Computed values

formula & symmetry & method & computed largest gap near EF [eV] & computed gap between the highest occupied and lowest unoccupied levels [eV] \\
\hline
rhombohedral ordered AlP0.5As0.5 & R3m & HSE & 2.043 & 2.043 \\